{"formula": "NiBaO₃", "sg": "No. 62", "xc": "DFT-HSE06", "lattice thermal conductivity along the a axis at 300 K from the Boltzmann transport equation with HSE06 [W/m-K]": 38.90, "lattice thermal conductivity along the b axis at 300 K from the Boltzmann transport equation with HSE06 [W/m-K]": 2.76, "component of the lattice thermal conductivity tensor along c at 300 K (DFT-HSE06, BTE) [W/m-K]": 3.02, "phonon MFP at 50% of cumulative κL at 300 K from the HSE06 Boltzmann transport equation [nm]": 18.2, "average isotopically pure lattice thermal conductivity at 300 K (BTE, HSE06) [W/m-K]": 16.55, "relative weight of the four-phonon channel in the scattering of phonons that carry heat, from HSE06-based Boltzmann transport at 300 K [%]": 7.9}
{"formula": "SnZnAg₂S₄", "sg": "No. 121", "xc": "DFT-HSE06", "lattice thermal conductivity along the a axis at 300 K from the Boltzmann transport equation with HSE06 [W/m-K]": 2.30, "lattice thermal conductivity along the b axis at 300 K from the Boltzmann transport equation with HSE06 [W/m-K]": 2.30, "component of the lattice thermal conductivity tensor along c at 300 K (DFT-HSE06, BTE) [W/m-K]": 1.73, "phonon MFP at 50% of cumulative κL at 300 K from the HSE06 Boltzmann transport equation [nm]": 26.2, "average isotopically pure lattice thermal conductivity at 300 K (BTE, HSE06) [W/m-K]": 2.13, "relative weight of the four-phonon channel in the scattering of phonons that carry heat, from HSE06-based Boltzmann transport at 300 K [%]": 28.5}
{"formula": "V₃Ga₂O₈", "sg": "No. 15", "xc": "DFT-HSE06", "remark": "without scattering by spins", "lattice thermal conductivity along the a axis at 300 K from the Boltzmann transport equation with HSE06 [W/m-K]": 21.96, "lattice thermal conductivity along the b axis at 300 K from the Boltzmann transport equation with HSE06 [W/m-K]": 14.57, "component of the lattice thermal conductivity tensor along c at 300 K (DFT-HSE06, BTE) [W/m-K]": 22.87, "average isotopically pure lattice thermal conductivity at 300 K (BTE, HSE06) [W/m-K]": 19.89, "κL along the highest-κL direction (BTE, HSE06, 300 K) [W/m-K]": 23.30}
{"formula": "Al₂Ge₂O₇", "sg": "No. 2", "xc": "DFT-HSE06", "lattice thermal conductivity along the a axis at 300 K from the Boltzmann transport equation with HSE06 [W/m-K]": 14.18, "lattice thermal conductivity along the b axis at 300 K from the Boltzmann transport equation with HSE06 [W/m-K]": 12.96, "component of the lattice thermal conductivity tensor along c at 300 K (DFT-HSE06, BTE) [W/m-K]": 12.35, "phonon MFP at 50% of cumulative κL at 300 K from the HSE06 Boltzmann transport equation [nm]": 57.1, "average isotopically pure lattice thermal conductivity at 300 K (BTE, HSE06) [W/m-K]": 13.67, "relative weight of the four-phonon channel in the scattering of phonons that carry heat, from HSE06-based Boltzmann transport at 300 K [%]": 2.5}
{"formula": "V₂Mg₃O₈", "sg": "No. 166", "xc": "DFT-HSE06", "lattice thermal conductivity along the a axis at 300 K from the Boltzmann transport equation with HSE06 [W/m-K]": 6.52, "lattice thermal conductivity along the b axis at 300 K from the Boltzmann transport equation with HSE06 [W/m-K]": 6.52, "component of the lattice thermal conductivity tensor along c at 300 K (DFT-HSE06, BTE) [W/m-K]": 8.38, "phonon MFP at 50% of cumulative κL at 300 K from the HSE06 Boltzmann transport equation [nm]": 25.5, "average isotopically pure lattice thermal conductivity at 300 K (BTE, HSE06) [W/m-K]": 7.19, "relative weight of the four-phonon channel in the scattering of phonons that carry heat, from HSE06-based Boltzmann transport at 300 K [%]": 5.6}
{"formula": "SnGe₂Si", "sg": "No. 122", "xc": "DFT-HSE06", "lattice thermal conductivity along the a axis at 300 K from the Boltzmann transport equation with HSE06 [W/m-K]": 31.46, "lattice thermal conductivity along the b axis at 300 K from the Boltzmann transport equation with HSE06 [W/m-K]": 31.46, "component of the lattice thermal conductivity tensor along c at 300 K (DFT-HSE06, BTE) [W/m-K]": 27.20, "phonon MFP at 50% of cumulative κL at 300 K from the HSE06 Boltzmann transport equation [nm]": 450.1, "average isotopically pure lattice thermal conductivity at 300 K (BTE, HSE06) [W/m-K]": 34.40, "relative weight of the four-phonon channel in the scattering of phonons that carry heat, from HSE06-based Boltzmann transport at 300 K [%]": 8.2}
{"formula": "Sc₂SrO₄", "sg": "No. 63", "xc": "DFT-HSE06", "lattice thermal conductivity along the a axis at 300 K from the Boltzmann transport equation with HSE06 [W/m-K]": 10.72, "lattice thermal conductivity along the b axis at 300 K from the Boltzmann transport equation with HSE06 [W/m-K]": 6.65, "component of the lattice thermal conductivity tensor along c at 300 K (DFT-HSE06, BTE) [W/m-K]": 7.50, "phonon MFP at 50% of cumulative κL at 300 K from the HSE06 Boltzmann transport equation [nm]": 29.0, "average isotopically pure lattice thermal conductivity at 300 K (BTE, HSE06) [W/m-K]": 8.31, "relative weight of the four-phonon channel in the scattering of phonons that carry heat, from HSE06-based Boltzmann transport at 300 K [%]": 6.6}
{"formula": "CaCu2O4", "sg": "I41/a", "xc": "DFT-HSE06", "lattice thermal conductivity along the a axis at 300 K from the Boltzmann transport equation with HSE06 [W/m-K]": 12.82, "lattice thermal conductivity along the b axis at 300 K from the Boltzmann transport equation with HSE06 [W/m-K]": 12.82, "component of the lattice thermal conductivity tensor along c at 300 K (DFT-HSE06, BTE) [W/m-K]": 18.72, "phonon MFP at 50% of cumulative κL at 300 K from the HSE06 Boltzmann transport equation [nm]": 54.4, "average isotopically pure lattice thermal conductivity at 300 K (BTE, HSE06) [W/m-K]": 14.96, "relative weight of the four-phonon channel in the scattering of phonons that carry heat, from HSE06-based Boltzmann transport at 300 K [%]": 3.9}
{"formula": "SnGa₄O₈", "sg": "No. 12", "xc": "DFT-HSE06", "lattice thermal conductivity along the a axis at 300 K from the Boltzmann transport equation with HSE06 [W/m-K]": 8.47, "lattice thermal conductivity along the b axis at 300 K from the Boltzmann transport equation with HSE06 [W/m-K]": 19.43, "component of the lattice thermal conductivity tensor along c at 300 K (DFT-HSE06, BTE) [W/m-K]": 11.37, "phonon MFP at 50% of cumulative κL at 300 K from the HSE06 Boltzmann transport equation [nm]": 52.9, "average isotopically pure lattice thermal conductivity at 300 K (BTE, HSE06) [W/m-K]": 13.32, "relative weight of the four-phonon channel in the scattering of phonons that carry heat, from HSE06-based Boltzmann transport at 300 K [%]": 5.2}
{"formula": "HfSnO4", "sg": "Pmmm", "xc": "DFT-HSE06", "lattice thermal conductivity along the a axis at 300 K from the Boltzmann transport equation with HSE06 [W/m-K]": 23.93, "lattice thermal conductivity along the b axis at 300 K from the Boltzmann transport equation with HSE06 [W/m-K]": 21.25, "component of the lattice thermal conductivity tensor along c at 300 K (DFT-HSE06, BTE) [W/m-K]": 39.37, "phonon MFP at 50% of cumulative κL at 300 K from the HSE06 Boltzmann transport equation [nm]": 56.4, "average isotopically pure lattice thermal conductivity at 300 K (BTE, HSE06) [W/m-K]": 28.77, "relative weight of the four-phonon channel in the scattering of phonons that carry heat, from HSE06-based Boltzmann transport at 300 K [%]": 4.2}
{"formula": "zircon-type VPrO₄", "xc": "DFT-HSE06", "lattice thermal conductivity along the a axis at 300 K from the Boltzmann transport equation with HSE06 [W/m-K]": 7.88, "lattice thermal conductivity along the b axis at 300 K from the Boltzmann transport equation with HSE06 [W/m-K]": 7.88, "component of the lattice thermal conductivity tensor along c at 300 K (DFT-HSE06, BTE) [W/m-K]": 10.51, "phonon MFP at 50% of cumulative κL at 300 K from the HSE06 Boltzmann transport equation [nm]": 42.6, "average isotopically pure lattice thermal conductivity at 300 K (BTE, HSE06) [W/m-K]": 8.76, "relative weight of the four-phonon channel in the scattering of phonons that carry heat, from HSE06-based Boltzmann transport at 300 K [%]": 7.3}
{"formula": "Au₂S", "sg": "No. 224", "xc": "DFT-HSE06", "lattice thermal conductivity along the a axis at 300 K from the Boltzmann transport equation with HSE06 [W/m-K]": 4.75, "lattice thermal conductivity along the b axis at 300 K from the Boltzmann transport equation with HSE06 [W/m-K]": 4.75, "component of the lattice thermal conductivity tensor along c at 300 K (DFT-HSE06, BTE) [W/m-K]": 4.75, "phonon MFP at 50% of cumulative κL at 300 K from the HSE06 Boltzmann transport equation [nm]": 15.7, "average isotopically pure lattice thermal conductivity at 300 K (BTE, HSE06) [W/m-K]": 4.75, "relative weight of the four-phonon channel in the scattering of phonons that carry heat, from HSE06-based Boltzmann transport at 300 K [%]": 31.0}
{"formula": "ZnCu₈Pb₃O₈", "sg": "No. 5", "xc": "DFT-HSE06", "lattice thermal conductivity along the a axis at 300 K from the Boltzmann transport equation with HSE06 [W/m-K]": 2.70, "lattice thermal conductivity along the b axis at 300 K from the Boltzmann transport equation with HSE06 [W/m-K]": 2.26, "component of the lattice thermal conductivity tensor along c at 300 K (DFT-HSE06, BTE) [W/m-K]": 2.95, "phonon MFP at 50% of cumulative κL at 300 K from the HSE06 Boltzmann transport equation [nm]": 59.5, "average isotopically pure lattice thermal conductivity at 300 K (BTE, HSE06) [W/m-K]": 2.65, "relative weight of the four-phonon channel in the scattering of phonons that carry heat, from HSE06-based Boltzmann transport at 300 K [%]": 9.8}
{"formula": "Zn₄MgO₅", "sg": "No. 156", "xc": "DFT-HSE06", "lattice thermal conductivity along the a axis at 300 K from the Boltzmann transport equation with HSE06 [W/m-K]": 40.85, "lattice thermal conductivity along the b axis at 300 K from the Boltzmann transport equation with HSE06 [W/m-K]": 40.85, "component of the lattice thermal conductivity tensor along c at 300 K (DFT-HSE06, BTE) [W/m-K]": 21.92, "phonon MFP at 50% of cumulative κL at 300 K from the HSE06 Boltzmann transport equation [nm]": 119.7, "average isotopically pure lattice thermal conductivity at 300 K (BTE, HSE06) [W/m-K]": 37.69, "relative weight of the four-phonon channel in the scattering of phonons that carry heat, from HSE06-based Boltzmann transport at 300 K [%]": 8.3}
{"formula": "GeSi₂N₄", "sg": "No. 9", "xc": "DFT-HSE06", "lattice thermal conductivity along the a axis at 300 K from the Boltzmann transport equation with HSE06 [W/m-K]": 78.84, "lattice thermal conductivity along the b axis at 300 K from the Boltzmann transport equation with HSE06 [W/m-K]": 69.74, "component of the lattice thermal conductivity tensor along c at 300 K (DFT-HSE06, BTE) [W/m-K]": 96.30, "phonon MFP at 50% of cumulative κL at 300 K from the HSE06 Boltzmann transport equation [nm]": 633.8, "average isotopically pure lattice thermal conductivity at 300 K (BTE, HSE06) [W/m-K]": 88.83, "relative weight of the four-phonon channel in the scattering of phonons that carry heat, from HSE06-based Boltzmann transport at 300 K [%]": 2.0}
{"formula": "AlGa₃P₄", "sg": "No. 121", "xc": "DFT-HSE06", "lattice thermal conductivity along the a axis at 300 K from the Boltzmann transport equation with HSE06 [W/m-K]": 57.99, "lattice thermal conductivity along the b axis at 300 K from the Boltzmann transport equation with HSE06 [W/m-K]": 57.99, "component of the lattice thermal conductivity tensor along c at 300 K (DFT-HSE06, BTE) [W/m-K]": 58.77, "phonon MFP at 50% of cumulative κL at 300 K from the HSE06 Boltzmann transport equation [nm]": 826.9, "average isotopically pure lattice thermal conductivity at 300 K (BTE, HSE06) [W/m-K]": 59.93, "relative weight of the four-phonon channel in the scattering of phonons that carry heat, from HSE06-based Boltzmann transport at 300 K [%]": 7.5}
{"formula": "Mo₂VCa₂Rb₃O₁₂", "sg": "No. 5", "xc": "DFT-HSE06", "lattice thermal conductivity along the a axis at 300 K from the Boltzmann transport equation with HSE06 [W/m-K]": 0.83, "lattice thermal conductivity along the b axis at 300 K from the Boltzmann transport equation with HSE06 [W/m-K]": 0.75, "component of the lattice thermal conductivity tensor along c at 300 K (DFT-HSE06, BTE) [W/m-K]": 0.89, "phonon MFP at 50% of cumulative κL at 300 K from the HSE06 Boltzmann transport equation [nm]": 11.3, "average isotopically pure lattice thermal conductivity at 300 K (BTE, HSE06) [W/m-K]": 0.84, "relative weight of the four-phonon channel in the scattering of phonons that carry heat, from HSE06-based Boltzmann transport at 300 K [%]": 18.5}
{"formula": "PbRaF₆", "sg": "No. 14", "xc": "DFT-HSE06", "lattice thermal conductivity along the a axis at 300 K from the Boltzmann transport equation with HSE06 [W/m-K]": 0.77, "lattice thermal conductivity along the b axis at 300 K from the Boltzmann transport equation with HSE06 [W/m-K]": 0.55, "component of the lattice thermal conductivity tensor along c at 300 K (DFT-HSE06, BTE) [W/m-K]": 0.83, "phonon MFP at 50% of cumulative κL at 300 K from the HSE06 Boltzmann transport equation [nm]": 5.8, "average isotopically pure lattice thermal conductivity at 300 K (BTE, HSE06) [W/m-K]": 0.69, "relative weight of the four-phonon channel in the scattering of phonons that carry heat, from HSE06-based Boltzmann transport at 300 K [%]": 15.2}
{"formula": "LaBaTlSi₃O₉", "sg": "No. 2", "xc": "DFT-HSE06", "lattice thermal conductivity along the a axis at 300 K from the Boltzmann transport equation with HSE06 [W/m-K]": 1.04, "lattice thermal conductivity along the b axis at 300 K from the Boltzmann transport equation with HSE06 [W/m-K]": 0.75, "component of the lattice thermal conductivity tensor along c at 300 K (DFT-HSE06, BTE) [W/m-K]": 1.05, "phonon MFP at 50% of cumulative κL at 300 K from the HSE06 Boltzmann transport equation [nm]": 4.1, "average isotopically pure lattice thermal conductivity at 300 K (BTE, HSE06) [W/m-K]": 0.96, "relative weight of the four-phonon channel in the scattering of phonons that carry heat, from HSE06-based Boltzmann transport at 300 K [%]": 11.8}
{"formula": "monoclinic Ti₃Bi₄O₁₂", "xc": "DFT-HSE06", "lattice thermal conductivity along the a axis at 300 K from the Boltzmann transport equation with HSE06 [W/m-K]": 0.94, "lattice thermal conductivity along the b axis at 300 K from the Boltzmann transport equation with HSE06 [W/m-K]": 1.43, "component of the lattice thermal conductivity tensor along c at 300 K (DFT-HSE06, BTE) [W/m-K]": 1.43, "phonon MFP at 50% of cumulative κL at 300 K from the HSE06 Boltzmann transport equation [nm]": 1.5, "average isotopically pure lattice thermal conductivity at 300 K (BTE, HSE06) [W/m-K]": 1.26, "relative weight of the four-phonon channel in the scattering of phonons that carry heat, from HSE06-based Boltzmann transport at 300 K [%]": 20.5}
{"formula": "IrN₂", "sg": "No. 14", "xc": "DFT-HSE06", "lattice thermal conductivity along the a axis at 300 K from the Boltzmann transport equation with HSE06 [W/m-K]": 164.02, "lattice thermal conductivity along the b axis at 300 K from the Boltzmann transport equation with HSE06 [W/m-K]": 199.49, "component of the lattice thermal conductivity tensor along c at 300 K (DFT-HSE06, BTE) [W/m-K]": 178.63, "phonon MFP at 50% of cumulative κL at 300 K from the HSE06 Boltzmann transport equation [nm]": 393.4, "average isotopically pure lattice thermal conductivity at 300 K (BTE, HSE06) [W/m-K]": 191.87, "relative weight of the four-phonon channel in the scattering of phonons that carry heat, from HSE06-based Boltzmann transport at 300 K [%]": 1.5}
{"formula": "columbite Nb₂CaO₆", "xc": "DFT-HSE06", "lattice thermal conductivity along the a axis at 300 K from the Boltzmann transport equation with HSE06 [W/m-K]": 2.93, "lattice thermal conductivity along the b axis at 300 K from the Boltzmann transport equation with HSE06 [W/m-K]": 2.86, "component of the lattice thermal conductivity tensor along c at 300 K (DFT-HSE06, BTE) [W/m-K]": 5.58, "phonon MFP at 50% of cumulative κL at 300 K from the HSE06 Boltzmann transport equation [nm]": 18.3, "average isotopically pure lattice thermal conductivity at 300 K (BTE, HSE06) [W/m-K]": 3.82, "relative weight of the four-phonon channel in the scattering of phonons that carry heat, from HSE06-based Boltzmann transport at 300 K [%]": 6.7}
{"formula": "HfZr3O8", "sg": "P1", "xc": "DFT-HSE06", "lattice thermal conductivity along the a axis at 300 K from the Boltzmann transport equation with HSE06 [W/m-K]": 7.79, "lattice thermal conductivity along the b axis at 300 K from the Boltzmann transport equation with HSE06 [W/m-K]": 8.83, "component of the lattice thermal conductivity tensor along c at 300 K (DFT-HSE06, BTE) [W/m-K]": 7.59, "phonon MFP at 50% of cumulative κL at 300 K from the HSE06 Boltzmann transport equation [nm]": 42.3, "average isotopically pure lattice thermal conductivity at 300 K (BTE, HSE06) [W/m-K]": 8.12, "relative weight of the four-phonon channel in the scattering of phonons that carry heat, from HSE06-based Boltzmann transport at 300 K [%]": 2.0}
{"formula": "AgNi2TeO6", "sg": "P1", "xc": "DFT-HSE06", "remark": "without scattering by spins, k-mesh untested", "lattice thermal conductivity along the a axis at 300 K from the Boltzmann transport equation with HSE06 [W/m-K]": 6.86, "lattice thermal conductivity along the b axis at 300 K from the Boltzmann transport equation with HSE06 [W/m-K]": 5.71, "component of the lattice thermal conductivity tensor along c at 300 K (DFT-HSE06, BTE) [W/m-K]": 5.88, "average isotopically pure lattice thermal conductivity at 300 K (BTE, HSE06) [W/m-K]": 5.71, "κL along the highest-κL direction (BTE, HSE06, 300 K) [W/m-K]": 6.96}